Simulation summary

A (10-11) slab of Ir₃Ru (P6₃/mmc, #194) (9.6 Å slab) was studied in DFT-PBEsol, where its density of states within about 0.2 eV of the Fermi level equals 1.175 states/eV per atom.
Within MGGAC, a (001) slab of GeHfTa (P4/nmm, #129) (22.2 Å slab) is found to have a density of states within about 0.2 eV of the Fermi level of 0.683 states/eV per atom.
Within DFT-r2SCAN, a (101) slab of Al₂BaGe₂ (I4/mmm, #139) (16.1 Å slab) is found to have a density of states within about 0.2 eV of the Fermi level of 0.236 states/eV per atom.
Within BEEF-vdW, a (001) slab of CZnZr₂ (Cmcm, #63) (6.8 Å slab) is found to have a density of states within about 0.2 eV of the Fermi level of 0.545 states/eV per atom.
Within DFT-HSE06, Pt3AuZn4 (P4/mmm) is found to have a density of states within about 0.2 eV of the Fermi level of 0.194 states/eV per atom.
Within vdW-DF3-opt1, a (11-20) slab of CoCuIn₃ (P3m1, #156) (8.8 Å slab) is found to have a density of states within about 0.2 eV of the Fermi level of 0.561 states/eV per atom.
Within HSE12s, a (101) slab of In₄PtSc₅ (P4/mmm, #123) (9.6 Å slab) is found to have a density of states within about 0.2 eV of the Fermi level of 0.603 states/eV per atom.
A (10-10) slab of Al₂B₆Mg (P6/mmm, #191) (4.5 Å slab) was studied in MS-B86bl, where its density of states within about 0.2 eV of the Fermi level equals 0.330 states/eV per atom.
The (110) surface of Zr2NbBi (P4/mmm) (12.9 Å film) was studied in HSE03, where its density of states within about 0.2 eV of the Fermi level equals 0.626 states/eV per atom.
Within r²SCAN+SOC, a (10-10) slab of AuMg₃Pd₂Y₃ (P-62m, #189) (12.9 Å slab) is found to have a density of states within about 0.2 eV of the Fermi level of 0.828 states/eV per atom.
A (11-20) slab of Pd₃Pt (P-6m2, #187) (5.5 Å slab) was studied in HSEsol, where its density of states within about 0.2 eV of the Fermi level equals 0.994 states/eV per atom.
A (100) slab of Al₃Ga₂O₈ (C2/m, #12) (13.5 Å slab) was studied in DFT-PBEsol, where its density of states within about 0.2 eV of the Fermi level equals 0.565 states/eV per atom.
Within r²SCAN-L, Mn₂ZnZr₃ (P4/mmm, #123) is found to have a density of states within about 0.2 eV of the Fermi level of 0.924 states/eV per atom.
AuCo₂Hf₂ (P4/mbm, #127) was studied in DFT-HSE06, where its density of states within about 0.2 eV of the Fermi level equals 0.588 states/eV per atom.
A (110) slab of Ca₃CuN₂O (P4/mmm, #123) (4.9 Å slab) was studied in DFT-r2SCAN, where its density of states within about 0.2 eV of the Fermi level equals 0.746 states/eV per atom.
A (001) slab of Co₄Ni₅ (I4/mmm, #139) (5.2 Å slab) was studied in HISS (remark: doubtful: the run may have ended in a false, metastable or unconverged electronic or spin state), where its density of states within about 0.2 eV of the Fermi level equals 0.179 states/eV per atom, its spin polarisation near the Fermi level equals 45.98 % and its largest spin moment on one atom equals 2.365 μB.
A (100) slab of HfO₈Ti₂W (Cmmm, #65) (9.9 Å slab) was studied in HISS (remark: doubtful: the cells may differ in a second way, such as a distortion that only some of them made, so their differences needn't come from the stated change), where its density of states within about 0.2 eV of the Fermi level equals 0.206 states/eV per atom.
In₆PtSr₂ (P-3m1, #164) was studied in DFT-HSE06 (remark: doubtful), where its density of states within about 0.2 eV of the Fermi level equals 0.494 states/eV per atom.
IrNpSn (P-62m, #189) was studied in optPBE-vdW, where its density of states within about 0.2 eV of the Fermi level equals 1.813 states/eV per atom, its spin polarisation near the Fermi level equals 81.77 % and its largest spin moment on one atom equals 3.421 μB.
A (100) slab of MoTa₃ (Pmma, #51) (4.6 Å slab) was studied in DFT-PBEsol, where its density of states within about 0.2 eV of the Fermi level equals 1.240 states/eV per atom.
The (001) surface of Ni4Cu4Zn (I4/mmm) (5.3 Å film) was studied in DFT-PBEsol, where its density of states within about 0.2 eV of the Fermi level equals 1.459 states/eV per atom.
Within DFT-PBEsol, a (10-11) slab of Ni₇W₆ (R-3m, #166) (12.1 Å slab) is found to have a density of states within about 0.2 eV of the Fermi level of 1.171 states/eV per atom.
A (010) slab of AuFeLa₃ (C2/m, #12) (3.8 Å slab) was studied in DFT-r2SCAN, where its density of states within about 0.2 eV of the Fermi level equals 0.783 states/eV per atom, its spin polarisation near the Fermi level equals 0.58 % and its largest spin moment on one atom equals 0.134 μB.
A (110) film of MoO2 (about 10 Å thick, with Se for the outermost O) was studied in DFT-PBEsol, where its density of states within about 0.2 eV of the Fermi level equals 0.553 states/eV per atom.